Computed values

| Compound | Space group | Method | Remark | Result |
|---|---|---|---|---|
| Au2SiS3 | Cc, #9 | optB88-vdW | - | hole mass (harmonic mean over directions) 0.654 m_e |
| CsCdYF6 | P312, #149 | r²SCAN | doubtful | hole mass (harmonic mean over directions) 6.278 m_e |
| Tl2Ga3P3S3 | Pm | PBEsol+D3 | - | hole mass (harmonic mean over directions) 0.661 m_e |
| BaSrZr2O6 | Imm2, #44 | LMBJ | doubtful | hole mass (harmonic mean over directions) 2.774 m_e |
| AcLuSe3 | Cmcm | r²SCAN | - | hole mass (harmonic mean over directions) 0.438 m_e |
| MgZn4Se2STe2 | Cm, #8 | r²SCAN | doubtful | hole mass (harmonic mean over directions) 0.325 m_e |
| CsKH2I4 | I422, #97 | LDA | - | hole mass (harmonic mean over directions) 0.842 m_e |
| Hf2SnS2Se4 | P3m1 | rVV10 | - | hole mass (harmonic mean over directions) 0.278 m_e |
| IrPS | Pmn2_1, #31 | PBEsol | - | hole mass (harmonic mean over directions) 0.402 m_e; shear modulus (Hill average) 115.6 GPa; Young's modulus (Hill average) 291.5 GPa; Poisson's ratio (Hill average) 0.261; longitudinal speed of sound in a polycrystal 6.241 km/s |
| SrMgS2 | P4/mmm, #123 | r²SCAN | - | hole mass (harmonic mean over directions) 0.497 m_e |
| Mg2Hg4Se3S3 | P1, #1 | SOGGA | doubtful: the gap is so narrow that the bands may be inverted | hole mass (harmonic mean over directions) 0.113 m_e |
| MgZnY4O8 | F-43m, #216 | HSE06 | - | hole mass (harmonic mean over directions) 1.222 m_e; shear modulus (Hill average) 67.68 GPa; Young's modulus (Hill average) 172.5 GPa; highest zone-centre vibration of the computed cell 561.2 cm⁻¹; energy of mixing from ZnY2O4 and MgY2O4 in the Fd-3m structure -0.629 meV/atom; Poisson's ratio (Hill average) 0.275 |
| Be2F3I | Cm, #8 | r2SCAN+D3(BJ) | doubtful | hole mass (harmonic mean over directions) 2.914 m_e |
| ZrSi3C4 | P-4m2, #115 | LDA | doubtful | hole mass (harmonic mean over directions) 0.735 m_e |
| SrPb4SeS4 | Imm2, #44 | GAM | doubtful | hole mass (harmonic mean over directions) 0.311 m_e |
| KPN2 | Fd-3m, #227 | PBEsol | doubtful | hole mass (harmonic mean over directions) 0.710 m_e |
| Cs2TaOCl5 | I4mm, #107 | PBEsol | - | hole mass (harmonic mean over directions) 1.806 m_e |
| LaGaOSeS | P2_1/m, #11 | PBEsol | doubtful | hole mass (harmonic mean over directions) 0.537 m_e |
| Mg2SrS3 | P-3m1 | TASK | - | hole mass (harmonic mean over directions) 0.606 m_e |
| NaNiCl3 | R-3, #148 | PBEsol | doubtful | hole mass (harmonic mean over directions) 3.344 m_e |
| Cd2Mg2SeS3 | C2 | TASK | - | hole mass (harmonic mean over directions) 0.653 m_e |
| MgCd3SeTe3 | R3m, #160 | r²SCAN | - | hole mass (harmonic mean over directions) 0.277 m_e |
| Cs2Na3H5 | C2/m, #12 | HSE06 | doubtful | hole mass (harmonic mean over directions) 1.586 m_e |
| CsRb2MnO4 | I-4 | PBEsol | doubtful | hole mass (harmonic mean over directions) 5.402 m_e |